Compound	System	Theory	Remark	Result
hydroxylated monoclinic HfO2(001), with 7.6 bridging OH per nm²	O atom (in C5H7O2; bonded to C; accepting 2 H bonds from O) of reacted acetylacetone (enol) (split into C5H7O2 (on Hf) and H (on O)), coverage 0.95 per nm²	r²SCAN ΔSCF on r²SCAN+rVV10 geometries	its lab check passed, but had no case like this; other products may be lower	binding energy E_b of the oxygen 1s level with respect to the vacuum level of the surface without adsorbates (calibrated to one measured line) 536.18 eV; O 1s core-level shift with respect to the substrate line 0.88 eV; initial-state contribution to the substrate-referenced oxygen 1s binding-energy shift 0.07 eV; final-state contribution to the O 1s core-level shift relative to the substrate peak 0.81 eV
rutile TiO2	(101) film strained 50% of the way to the lattice of RhO2, space group P21/c, the ideal rutile cell's axes	GGA-PBEsol	the same calculation in PBEsol on the r2SCAN+rVV10 structure missed its lab check	optical dielectric constant along the a axis 7.46; high-frequency dielectric constant along b 7.35; clamped-ion dielectric constant in the c direction 8.81
amorphous In-Ga-Zn-O (In:Ga:Zn = 1:3:2)	H atom (of a hydroxyl; nearest O at 0.994 and 1.71 Å; its O has Ga at 1.84 Å (which has 4 O), Zn at 2.15 Å (4 O), In at 2.64 Å (5 O)) at interstitial H (charge -1; as a hydroxyl; nearest metals Ga at 2.3 Å, Zn at 2.6 Å, Ga at 2.7 Å, Zn at 2.9 Å and Zn at 3.3 Å)	LAK on r²SCAN geometries	such values missed their lab check, which had only other elements; a learned potential made the glass; metals trap two of the electrons, and in HSE06 such forms are almost never as stable as charge +1	quadrupolar coupling C_Q(²H) 0.210 MHz; electric field gradient asymmetry parameter 0.15
reaction 2 Ni(tmeda)Cl2(g) + 4 Si2Cl6(g) → Ni2Si(s) + 2 tmeda(g) + 7 SiCl4(g)	tmeda: tetramethylethylenediamine	ωB97M(2) with measured sublimation enthalpies and rev-vdW-DF2's formation energy of the solid	the same calculation in ωB97M-V missed its lab check	change in enthalpy on reaction, ΔH, at 298 K -2.59 eV
transition state of the gas-phase abstraction Ir(EtCp)(chd) + OH → Ir(cyclo[C(CH2CH2)CHCHCHCH])(chd) + H2O	doublet path; chd: 1,3-cyclohexadiene	ωB97X-D3(BJ)	-	imaginary-mode wavenumber (magnitude) 1011 cm^-1; q_Hirshfeld (first reactant fragment) 0.14 e; net spin population on the first reactant fragment 0.39
one Ge atom replacing one Al atom 4.7 Å under the Al-terminated (001) face of theta-phase CuAl₂	-	rev-vdW-DF2	this method missed its lab check on pure metals; not fully relaxed; run without spin, though it may be magnetic	energy to replace one aluminum atom with germanium using the elemental solids as reservoirs 0.47 eV
indium gallium oxide (amorphous, 1 In per 2 Ga)	O atom (neighbours Ga at 1.89 Å (which has 5 O), Ga at 2.07 Å (5 O), In at 2.09 Å (5 O), In at 2.22 Å (6 O); 3.97 Å from the defect) at an O vacancy (charge +2; the missing O was bonded to 2 In and 1 Ga; nearest metals Ga at 2.1 Å, In at 2.4 Å, In at 2.7 Å, Ga at 3.0 Å and Ga at 3.4 Å)	r²SCAN	such values missed their lab check; a learned potential made the glass	oxygen-17 quadrupolar coupling C_Q 1.92 MHz; electric field gradient asymmetry parameter 0.51
the gas-phase dissociative electron attachment e⁻ + MoCpCl → MoCp⁻ + Cl	-	r²SCAN-D4//ωB97X-D3(BJ)	not checked against measurements	0 K thermochemical limit for the reaction 4.21 eV
oxygen vacancy in amorphous Ga–Zn–O (Ga:Zn = 5:1)	174-atom sample no. 4	r²SCAN	a learned potential made the glass; not checked against measurements	E_m (long-range, from the deepest site), q = +2 1.43 eV
O vacancy decorated with 2 F near the interface of amorphous SiO₂ on amorphous InGaZnO₄ (model no. 2)	0.5 Å into the amorphous InGaZnO4 from interface 1	HSE	one site in one model	net spin magnetic moment in charge state 0 0.00 μ_B
gallium zinc oxide (amorphous, 2 Ga per 1 Zn)	O atom (bonded to 1 Ga and 3 Zn; 2.77 Å from the defect) at interstitial H (charge +1; as a hydroxyl; nearest metals Zn at 2.2 Å, Zn at 2.4 Å, Zn at 2.5 Å, Ga at 2.7 Å and Zn at 2.9 Å)	r²SCAN	such values missed their lab check; a learned potential made the glass	oxygen-17 quadrupolar coupling C_Q -4.02 MHz; electric field gradient asymmetry parameter 0.42
single H trapped at an O vacancy in amorphous In–Ga–O with an In:Ga cation ratio of 2:1	mean over sites	DD-PBE0	a learned potential made the glass; not checked against measurements; leaves out levels buried in the valence band, so may be too shallow; some of its traps are shallow in r2SCAN, and may ionise in a larger cell	filled Kohn-Sham defect level relative to the conduction band minimum, charge -1 -1.38 eV